Computed values

| Compound | Case | Functional | Remark | Number of the slab's bonds left broken |
|---|---|---|---|---|
| β-Si₃N₄(0001) with 6.0 Si-H per nm² alongside 6.0 NH per nm² | one impact of a neutral 25 eV Ar atom, incident along the surface normal, on a trajectory passing 0.10 Å from the H atom 0.6 Å above the top and 0.53 Å from the N atom 0.2 Å below the top, substrate at 0 K | RPBE molecular dynamics | not checked against measurements; one trajectory, not a mean | 0.00 |
| half-monolayer O on Mo(110), (2×1) structure with O in threefold-coordinated hollow sites | one impact of a neutral 25 eV Kr atom, incident along the normal, on a line that passes 0.97 Å from Mo 0.1 Å below the top and 1.70 Å from Mo at the top, slab at 0 K | PBEsol molecular dynamics | not checked against measurements; one trajectory, not a mean | 0.00 |